1. solid Mo(C5H5)(CF3)(CO)3 (CF3 has SMILES F[C-](F)F), molecular crystal, space group P1, 1 formula unit per primitive cell: PBE0-D4//rev-vdW-DF2 (remark: the same calculation in rev-vdW-DF2 missed its lab check on differences between like compounds; melting and decomposition are ignored; this method overstates metal-organics' vapor pressures, on average over tenfold) log10 of the vapor pressure in Pa at 25 °C 1.2, log10 of the vapor pressure in Pa at 75 °C 3.3, log10 of the vapor pressure in Pa at 125 °C 4.8, subl. temp. (VP = 1 mmHg) 318 K
2. solid Re(C5H5)(CO)3, molecular crystal, space group P21/c, 4 formula units per primitive cell, hypothetical packing copied from the Mn analogue: PBE0-D4//rev-vdW-DF2 (remark: the same calculation in rev-vdW-DF2 missed its lab check on differences between like compounds; melting and decomposition are ignored; this method overstates metal-organics' vapor pressures, on average over tenfold; a very soft mode may overstate the entropy and pressure) log10 of the vapor pressure in Pa at 25 °C 0.9, log10 of the vapor pressure in Pa at 75 °C 3.0, log10 of the vapor pressure in Pa at 125 °C 4.5, subl. temp. (VP = 1 mmHg) 326 K
3. crystalline Ti(C5H5)2Cl2, molecular crystal, space group P-1, Z = 4 in the primitive cell, hypothetical structure based on the Zr analogue: r²SCAN-D4//rev-vdW-DF2 (remark: the same calculation in rev-vdW-DF2 missed its lab check on differences between like compounds; melting and decomposition are ignored; this method overstates metal-organics' vapor pressures, on average over tenfold) log10 of the vapor pressure in Pa at 25 °C -1.9, log10 of the vapor pressure in Pa at 125 °C 2.5, log10 of the vapor pressure in Pa at 175 °C 3.9, log10 of the vapor pressure in Pa at 225 °C 5.0, subl. temp. (VP = 1 mmHg) 388 K
4. solid W(C4H6)3 (C4H6 has SMILES C=CC=C), molecular crystal, P63/m, Z = 2 per primitive cell, hypothetical packing taken from the Mo analogue, ordered model of a disordered structure: PBE0-D4//rev-vdW-DF2 (remark: the same calculation in rev-vdW-DF2 missed its lab check on differences between like compounds; melting and decomposition are ignored; this method overstates metal-organics' vapor pressures, on average over tenfold) log10 of the vapor pressure in Pa at 25 °C 0.8, log10 of the vapor pressure in Pa at 75 °C 2.8, log10 of the vapor pressure in Pa at 125 °C 4.2, log10 of the vapor pressure in Pa at 175 °C 5.3, subl. temp. (VP = 1 mmHg) 330 K
5. solid Rh(acac)(C2H4)2, molecular crystal, space group Pnma, 4 formula units per primitive cell: r²SCAN+rVV10//rev-vdW-DF2 (remark: the same calculation in rev-vdW-DF2 missed its lab check on differences between like compounds; melting and decomposition are ignored) log10 of the vapor pressure in Pa at 25 °C -2.5, log10 of the vapor pressure in Pa at 50 °C -1.1, log10 of the vapor pressure in Pa at 100 °C 1.2, log10 of the vapor pressure in Pa at 150 °C 2.9, subl. temp. (VP = 1 mmHg) 399 K
6. solid Pd(C8H8NO)2 (C8H8NO has SMILES CC([O-])=Cc1ccccn1), P21/c molecular crystal with 2 formula units in the primitive unit cell: r²SCAN-D4//rev-vdW-DF2 (remark: the same calculation in rev-vdW-DF2 missed its lab check on differences between like compounds; melting and decomposition are ignored; this method overstates metal-organics' vapor pressures, on average over tenfold) log10 of the vapor pressure in Pa at 25 °C -6.9, log10 of the vapor pressure in Pa at 150 °C 0.4, log10 of the vapor pressure in Pa at 200 °C 2.3, log10 of the vapor pressure in Pa at 250 °C 3.7, subl. temp. (VP = 1 mmHg) 469 K
7. solid Cu2(C9H19N2O)2 (C9H19N2O has SMILES CCOC(=NC(C)C)[N-]C(C)C), P21/c molecular crystal with 2 formula units in the primitive unit cell: PBE0-D4//rev-vdW-DF2 (remark: the same calculation in rev-vdW-DF2 missed its lab check on differences between like compounds; melting and decomposition are ignored; this method overstates metal-organics' vapor pressures, on average over tenfold; a very soft mode may overstate the entropy and pressure) log10 of the vapor pressure in Pa at 25 °C -2.0, log10 of the vapor pressure in Pa at 100 °C 2.6, log10 of the vapor pressure in Pa at 150 °C 4.7, log10 of the vapor pressure in Pa at 200 °C 6.3, subl. temp. (VP = 1 mmHg) 364 K
8. solid Zn(hfac)2, molecular crystal, space group C2/c, 4 formula units per primitive cell, an ordered model of a disordered crystal: rev-vdW-DF2 (remark: this method missed its lab check on differences between like compounds; melting and decomposition are ignored; this method overstates metal-organics' vapor pressures, on average over tenfold; a very soft mode may overstate the entropy and pressure; this functional's sublimation energies depend on the pseudopotentials) log10 of the vapor pressure in Pa at 25 °C 0.1, log10 of the vapor pressure in Pa at 75 °C 2.7, log10 of the vapor pressure in Pa at 125 °C 4.6, subl. temp. (VP = 1 mmHg) 336 K
9. solid Mo(C2HF2N)(CO)5 (C2HF2N has SMILES [C-]#[N+]C(F)F), molecular crystal, space group P-1, Z = 2 in the primitive cell, hypothetical structure based on the Cr analogue: r²SCAN-D4//rev-vdW-DF2 (remark: the same calculation in rev-vdW-DF2 missed its lab check on differences between like compounds; melting and decomposition are ignored; this method overstates metal-organics' vapor pressures, on average over tenfold; a very soft mode may overstate the entropy and pressure) log10 of the vapor pressure in Pa at -75 °C -3.7, log10 of the vapor pressure in Pa at -25 °C 1.0, log10 of the vapor pressure in Pa at 25 °C 4.0, subl. temp. (VP = 1 mmHg) 265 K
10. solid Cu(C7H10F6NO)2 (C7H10F6NO has SMILES CNC(C)CC([O-])(C(F)(F)F)C(F)(F)F), P2/c molecular crystal with 2 formula units in the primitive unit cell: rev-vdW-DF2 (remark: this method missed its lab check on differences between like compounds; melting and decomposition are ignored; this method overstates metal-organics' vapor pressures, on average over tenfold; this functional's sublimation energies depend on the pseudopotentials) log10 of the vapor pressure in Pa at 25 °C -4.2, log10 of the vapor pressure in Pa at 100 °C -0.1, log10 of the vapor pressure in Pa at 150 °C 1.9, log10 of the vapor pressure in Pa at 200 °C 3.4, subl. temp. (VP = 1 mmHg) 431 K
11. crystalline Lu(C5H5)3, molecular crystal, space group P212121, 4 formula units per primitive cell, hypothetical packing copied from the Yb analogue: r²SCAN-D4//rev-vdW-DF2 (remark: the same calculation in rev-vdW-DF2 missed its lab check on differences between like compounds; melting and decomposition are ignored; this method overstates metal-organics' vapor pressures, on average over tenfold) log10 of the vapor pressure in Pa at 25 °C -2.1, log10 of the vapor pressure in Pa at 125 °C 2.3, log10 of the vapor pressure in Pa at 175 °C 3.8, log10 of the vapor pressure in Pa at 225 °C 4.9, subl. temp. (VP = 1 mmHg) 392 K
12. solid Cd2(S2CNEt2)4, P21/c molecular crystal with 2 formula units in the primitive unit cell: r²SCAN-D4//rev-vdW-DF2 (remark: the same calculation in rev-vdW-DF2 missed its lab check on differences between like compounds; melting and decomposition are ignored; this method overstates metal-organics' vapor pressures, on average over tenfold) log10 of the vapor pressure in Pa at 25 °C -8.4, log10 of the vapor pressure in Pa at 200 °C 1.4, log10 of the vapor pressure in Pa at 250 °C 3.0, log10 of the vapor pressure in Pa at 300 °C 4.3, subl. temp. (VP = 1 mmHg) 494 K
13. crystalline TiCl4, P21/c molecular crystal with 4 formula units in the primitive unit cell: r²SCAN-D4//rev-vdW-DF2 (remark: the same calculation in rev-vdW-DF2 missed its lab check on differences between like compounds; melting and decomposition are ignored) log10 of the vapor pressure in Pa at -100 °C 0.1, log10 of the vapor pressure in Pa at -50 °C 3.1, log10 of the vapor pressure in Pa at 0 °C 4.9, log10 of the vapor pressure in Pa at 25 °C 5.6, subl. temp. (VP = 1 mmHg) 204 K
14. solid Ga2(OtBu)6, molecular crystal, space group P-1, 1 formula unit per primitive cell, hypothetical packing copied from the In analogue, an ordered model of a disordered crystal: r²SCAN+rVV10//rev-vdW-DF2 (remark: the same calculation in rev-vdW-DF2 missed its lab check on differences between like compounds; melting and decomposition are ignored) log10 of the vapor pressure in Pa at 25 °C -6.5, log10 of the vapor pressure in Pa at 125 °C -0.3, log10 of the vapor pressure in Pa at 175 °C 1.7, log10 of the vapor pressure in Pa at 225 °C 3.4, subl. temp. (VP = 1 mmHg) 459 K
15. solid Zn(C11H25NPSe)2 (C11H25NPSe has SMILES CC(C)N=P([Se-])(C(C)(C)C)C(C)(C)C), molecular crystal, space group P21: r²SCAN+rVV10//rev-vdW-DF2 (remark: the same calculation in rev-vdW-DF2 missed its lab check on differences between like compounds; melting and decomposition are ignored) log10 of the vapor pressure in Pa at 25 °C -9.4, log10 of the vapor pressure in Pa at 200 °C 0.3, log10 of the vapor pressure in Pa at 250 °C 1.9, log10 of the vapor pressure in Pa at 300 °C 3.2, subl. temp. (VP = 1 mmHg) 531 K
16. solid [Cr(acac)3] complex, P21/c molecular crystal with 4 formula units in the primitive unit cell: r²SCAN-D4//rev-vdW-DF2 (remark: the same calculation in rev-vdW-DF2 missed its lab check on differences between like compounds; melting and decomposition are ignored; this method overstates metal-organics' vapor pressures, on average over tenfold) log10 of the vapor pressure in Pa at 25 °C -3.2, log10 of the vapor pressure in Pa at 75 °C 0.0, log10 of the vapor pressure in Pa at 125 °C 2.5, log10 of the vapor pressure in Pa at 175 °C 4.4, subl. temp. (VP = 1 mmHg) 390 K
17. solid C12H27B (SMILES CC(C)(C)B(C(C)(C)C)C(C)(C)C), molecular crystal, space group P63: rev-vdW-DF2 (remark: this method missed its lab check on differences between like compounds; melting and decomposition are ignored; this functional's sublimation energies depend on the pseudopotentials) log10 of the vapor pressure in Pa at 0 °C 0.1, log10 of the vapor pressure in Pa at 25 °C 1.3, log10 of the vapor pressure in Pa at 50 °C 2.3, log10 of the vapor pressure in Pa at 100 °C 4.0, subl. temp. (VP = 1 mmHg) 317 K
18. crystalline Au(PF3)Cl, molecular crystal in the Pnma structure, primitive cell containing 4 formula units: r²SCAN+rVV10//rev-vdW-DF2 (remark: the same calculation in rev-vdW-DF2 missed its lab check on differences between like compounds; melting and decomposition are ignored) log10 of the vapor pressure in Pa at 0 °C -3.6, log10 of the vapor pressure in Pa at 25 °C -2.1, log10 of the vapor pressure in Pa at 50 °C -0.9, log10 of the vapor pressure in Pa at 100 °C 1.1, subl. temp. (VP = 1 mmHg) 404 K
19. solid Co(C9H15O2)3 (C9H15O2 has SMILES CCCCC(C(C)=O)=C(C)[O-]), molecular crystal, space group P-1, 2 formula units per primitive cell: PBE0-D4//rev-vdW-DF2 (remark: the same calculation in rev-vdW-DF2 missed its lab check on differences between like compounds; melting and decomposition are ignored; this method overstates metal-organics' vapor pressures, on average over tenfold; a very soft mode may overstate the entropy and pressure) log10 of the vapor pressure in Pa at 25 °C -6.7, log10 of the vapor pressure in Pa at 200 °C 3.8, log10 of the vapor pressure in Pa at 250 °C 5.5, log10 of the vapor pressure in Pa at 300 °C 6.9, subl. temp. (VP = 1 mmHg) 432 K
20. solid Ga(CH6N2)(Me)3 (CH6N2 has SMILES CNN), molecular crystal, space group P21/c, 4 formula units per primitive cell: r²SCAN-D4//rev-vdW-DF2 (remark: the same calculation in rev-vdW-DF2 missed its lab check on differences between like compounds; melting and decomposition are ignored; this method overstates metal-organics' vapor pressures, on average over tenfold) log10 of the vapor pressure in Pa at 25 °C 0.8, log10 of the vapor pressure in Pa at 75 °C 2.9, log10 of the vapor pressure in Pa at 125 °C 4.5, subl. temp. (VP = 1 mmHg) 327 K
21. crystalline Cr(CO)6, molecular crystal in the Pnma structure, primitive cell containing 4 formula units: PBE0-D4//rev-vdW-DF2 (remark: the same calculation in rev-vdW-DF2 missed its lab check on differences between like compounds; melting and decomposition are ignored; this method overstates metal-organics' vapor pressures, on average over tenfold) log10 of the vapor pressure in Pa at -50 °C -1.4, log10 of the vapor pressure in Pa at 0 °C 1.7, log10 of the vapor pressure in Pa at 25 °C 2.8, log10 of the vapor pressure in Pa at 50 °C 3.7, subl. temp. (VP = 1 mmHg) 283 K
22. solid Ga(NMe3)H3, molecular crystal, space group R3: r²SCAN-D4//rev-vdW-DF2 (remark: the same calculation in rev-vdW-DF2 missed its lab check on differences between like compounds; melting and decomposition are ignored; this method overstates metal-organics' vapor pressures, on average over tenfold) log10 of the vapor pressure in Pa at -50 °C -0.4, log10 of the vapor pressure in Pa at 0 °C 2.2, log10 of the vapor pressure in Pa at 25 °C 3.2, log10 of the vapor pressure in Pa at 50 °C 4.0, subl. temp. (VP = 1 mmHg) 271 K
23. solid In2(C7H10F6NO2)2(Me)4 (C7H10F6NO2 has SMILES COCCNCC([O-])(C(F)(F)F)C(F)(F)F), P21/c molecular crystal with 2 formula units in the primitive unit cell: rev-vdW-DF2 (remark: this method missed its lab check on differences between like compounds; melting and decomposition are ignored; this method overstates metal-organics' vapor pressures, on average over tenfold; this functional's sublimation energies depend on the pseudopotentials) log10 of the vapor pressure in Pa at 25 °C -4.5, log10 of the vapor pressure in Pa at 100 °C 0.0, log10 of the vapor pressure in Pa at 150 °C 2.1, log10 of the vapor pressure in Pa at 200 °C 3.7, subl. temp. (VP = 1 mmHg) 425 K
24. solid Al(C17H32N3)(Me)2 (C17H32N3 has SMILES CCN(CC)C(=NC1CCCCC1)[N-]C1CCCCC1), C2/c molecular crystal with 2 formula units in the primitive unit cell: r²SCAN-D4//rev-vdW-DF2 (remark: the same calculation in rev-vdW-DF2 missed its lab check on differences between like compounds; melting and decomposition are ignored; this method overstates metal-organics' vapor pressures, on average over tenfold) log10 of the vapor pressure in Pa at 25 °C -3.6, log10 of the vapor pressure in Pa at 150 °C 2.7, log10 of the vapor pressure in Pa at 200 °C 4.3, log10 of the vapor pressure in Pa at 250 °C 5.5, subl. temp. (VP = 1 mmHg) 407 K